r2SCAN+rVV10 run on antipolar orthorhombic (Pbca) HfO2 with Pb on 9.38% of the cation sites and compensating vacancies on 4.69% of the O sites, stress-free, one quasi-random Hf29Pb3O61 cell (remark: not checked against measurements) finished: minimum pseudocubic lattice parameter = 5.027 Å, median of the three pseudocubic lattice parameters = 5.123 Å, largest of the three pseudocubic cell lengths = 5.259 Å